Calculated properties

Compound, Space group, Theory, Remark, Result, lab value
NaAl(CO3)2, "R-3, no. 148", HSE06, -, calculated min. direct gap 7.54 eV; density ρ 2.86 g/cm3; energy above the lowest-energy combination of other phases -79 meV atom⁻¹, -
Li2ZnSiS4, "I-4, no. 82", r²SCANh, -, calculated min. direct gap 4.53 eV; density ρ 2.53 g/cm3, -
LuCuTe2, "P3m1, no. 156", HSE06, -, calculated min. direct gap 2.16 eV, -
NaN3, Pnnm, HSE06, -, calculated min. direct gap 6.11 eV; density ρ 1.87 g/cm3, "NaN3 (F5_1, trigonal, R-3m): density 1.846 g/cm³"
MgSiF6, "P312, no. 149", HSE06, -, calculated min. direct gap 10.41 eV; density ρ 3.31 g/cm3; energy above the lowest-energy combination of other phases 48 meV atom⁻¹, -
BaMnTeO6, "Imma, no. 74", r²SCAN+U, -, calculated min. direct gap 1.95 eV, -
TmAgTe2, P-421m, HSEsol, 4f levels left out, calculated min. direct gap 1.45 eV, -
thortveitite-type Mn2V2O7, -, PBE+U, -, calculated min. direct gap 1.81 eV, "Mn2V2O7 (phase not stated): smallest direct gap 1.75 eV (film, optical direct transition)"